DFT results

crystal	space group	method	remark	mean separation ⟨d⟩ between boron and its 4 closest neighbors [Å]
Ga₃B₃AsSb₅	Cm, No. 8	LDA	-	2.318
BAl₃N₄	Cm, No. 8	PBE	-	1.697
InGaBAl₃N₆	Cm, No. 8	PBE	doubtful: the cells may differ in a second way, such as a distortion that only some of them made, so their differences needn't come from the stated change	1.706
InB₂N₃	Cmc2₁, No. 36	PBEsol	-	1.609